First-principles data

HISS gives Zn₂Ru₂CaB [No. 123] an atomic volume of 15.8 Å³/atom.